Computed values

1,3-dimethylimidazol-2-ylidene adsorbed on bare Co(0001), molecular adsorption, coverage 1.19 nm⁻² by rev-vdW-DF2 → length of the shortest adsorbate-to-surface C-Co bond 1.95 Å